crystal, space group, system, method, remark, result
CsBSe3, P2_1/c, "(001) surface, 6.1-Å-thick slab", PBE+D3(BJ), -, calculated lowest direct band-gap energy E_dir 1.597 eV
beta-TaNO, P2_1/c, "(010) surface, 10.1-Å-thick slab", HSE06@PBE, -, valence band maximum below the vacuum level 4.01 eV
CdZnSnO4, Pmma, "substitutional Bi impurity at the Sn site, 1 in every 4 substituted", PET-OMat-S (machine-learned potential), -, substitutional energy 2.15 eV
ordered Ge1.5Si1.5N4, Cc, -, PBEsol, -, unit-cell edge length a 8.013 angstrom; unit-cell parameter b 13.87 angstrom; unit-cell parameter c 5.777 angstrom; lattice angle β of the conventional cell 90.62 degrees
ordered Ga0.8Al0.2P, R3m, -, revPBE, -, conduction-band effective mass 0.39 m0
BiSbTe3, P2/m, "sheet, layer count 1", PBE+D3(BJ), -, energy of cleavage 0.44 J/m²
NiAs-type chromium antimonide, -, "(10-10) surface, 13.7-Å-thick slab", PET-OMat-S (machine-learned potential), -, specific surface energy 0.89 J/m²
MnFeS2O8, C2/m, -, revTPSS, doubtful: it includes the strain energy of another functional's geometry, "energy of mixing ΔE_mix (reference states: MnSO4 and FeSO4, both in space group Cmcm) -2.177 meV per atom"
ordered In0.5Ga0.5N, P-4m2, -, PBEsol+D3(BJ), -, "isotropic shear modulus μ (Hill approximation) 70.95 GPa; aggregate Young's modulus Y (VRH) 187.1 GPa; energy of mixing ΔE_mix (reference states: InN and GaN, both in space group F-43m) 34.38 meV per atom; Poisson's ratio from the Hill-averaged bulk and shear moduli 0.318; polycrystalline longitudinal elastic wave velocity vl 6.339 km s⁻¹; transverse acoustic velocity vT in polycrystalline form 3.272 km s⁻¹"
SnSi4Ge11, Pm, -, HSE06, doubtful: it includes the strain energy of another functional's geometry, "energy of mixing ΔE_mix (reference states: Sn5Ge11 and Si5Ge11, both in space group Pm) 16.49 meV per atom"
NiTeSe, P3m1, -, PBEsol, -, enthalpy of formation -0.30 eV per atom
Ti3Co2NiSi2Ge, Pm, -, revTPSS, -, density of electronic states g(E) within roughly 0.4 eV on either side of the Fermi level 0.774 states/eV per atom